Simulation summary

crystal	space group	method	remark	result
AlPtO4	#65	SevenNet-l3i5 (machine-learned potential)	-	modulus of rigidity (Hill average) 88.26 GPa; Hill-averaged Young's modulus 230.6 GPa; Poisson's ratio (Hill) 0.306; aggregate compressional wave velocity V_P 6.423 km/s; isotropic aggregate V_S 3.394 km/s; Debye temperature from elastic constants 518.6 K
Ga2BP3	I-4m2	PET-OMAD-S (machine-learned potential)	-	modulus of rigidity (Hill average) 61.16 GPa; Hill-averaged Young's modulus 152.9 GPa; c11 190.0 GPa; c12 40.77 GPa; c13 69.88 GPa; c33 176.8 GPa
MoLa3O6	#148	CHGNet 0.3.0 (machine-learned potential)	not the ground state; doubtful: it relaxed to a cell whose proportions differ from the given one's by over 8%	modulus of rigidity (Hill average) 35.36 GPa; Hill-averaged Young's modulus 95.94 GPa; c11 174.0 GPa; c12 91.81 GPa; c13 86.91 GPa; c33 135.5 GPa
HfTiCAs	#187	PET-OMat-S (machine-learned potential)	-	modulus of rigidity (Hill average) 104.0 GPa; Hill-averaged Young's modulus 258.3 GPa; c11 266.5 GPa; c12 97.78 GPa; c13 118.2 GPa; c33 303.2 GPa
Al6GaBN8	#216	PET-MAD-S 1.6 (machine-learned potential)	-	modulus of rigidity (Hill average) 134.9 GPa; Hill-averaged Young's modulus 333.3 GPa; c11 320.1 GPa; c12 154.1 GPa; c44 186.9 GPa; Poisson's ratio (Hill) 0.235
LaCaSi2	#26	MACE-MPA-0 (machine-learned potential)	-	modulus of rigidity (Hill average) 41.67 GPa; Hill-averaged Young's modulus 102.6 GPa; Poisson's ratio (Hill) 0.231; aggregate compressional wave velocity V_P 5.468 km/s; isotropic aggregate V_S 3.235 km/s; Debye temperature from elastic constants 367.3 K
Sn2Ag4S2TeSe3	#1	PBEsol	-	modulus of rigidity (Hill average) 13.18 GPa; Hill-averaged Young's modulus 36.40 GPa; highest phonon frequency at q = 0 for the cell used in the calculation 283.7 cm-1; energy relative to the composition-weighted average of Ag2SnSSe2 and Ag2SnSTe2 in their Cmc21 forms 2.402 meV per atom; Poisson's ratio (Hill) 0.380; aggregate compressional wave velocity V_P 3.451 km/s
Ti4W3Ta2	#164	MACE-MPA-0 (machine-learned potential)	-	modulus of rigidity (Hill average) 30.48 GPa; Hill-averaged Young's modulus 85.60 GPa; c11 193.5 GPa; c12 126.2 GPa; c13 122.1 GPa; c33 215.1 GPa
MgCu2SiS4	#121	PET-OMAD-S (machine-learned potential)	-	modulus of rigidity (Hill average) 28.26 GPa; Hill-averaged Young's modulus 75.93 GPa; c11 108.3 GPa; c12 71.65 GPa; c13 68.72 GPa; c33 95.33 GPa
LiPr2O3H	Immm	MACE-MPA-0 (machine-learned potential)	-	modulus of rigidity (Hill average) 82.19 GPa; Hill-averaged Young's modulus 204.3 GPa; Poisson's ratio (Hill) 0.243; aggregate compressional wave velocity V_P 6.042 km/s; isotropic aggregate V_S 3.520 km/s; Debye temperature from elastic constants 506.6 K
ZnPb3SeTe3	#8	PBEsol	-	modulus of rigidity (Hill average) 13.56 GPa; Hill-averaged Young's modulus 35.23 GPa; Poisson's ratio (Hill) 0.299; aggregate compressional wave velocity V_P 2.490 km/s; isotropic aggregate V_S 1.334 km/s
Al3Cu3NbTi	#99	PET-OMAD-S (machine-learned potential)	-	modulus of rigidity (Hill average) 55.60 GPa; Hill-averaged Young's modulus 144.7 GPa; c11 180.9 GPa; c12 96.38 GPa; c13 91.36 GPa; c33 172.4 GPa